Calculated properties

| compound | space group | theory | remark | highest zone-center phonon [cm⁻¹] |
|---|---|---|---|---|
| InAl3P3As | P3m1 | HSE06 | without LO-TO splitting | 460 |
| B3N2P | I-4m2 | PBEsol | without LO-TO splitting | 1035 |